We ran non-spin-polarized r2SCAN+rVV10//rev-vdW-DF2 on the reaction MoCp(CO)* → Mo(Cp)* + CO* on Mo(111) (remark: the same calculation in rev-vdW-DF2 missed its lab check; these minima needn't be the lowest) and found that its forward barrier height from the neighbouring reactant-side minimum to the transition state is 0.044 eV and its reverse barrier height measured from the first local minimum past the saddle point is 0.730 eV.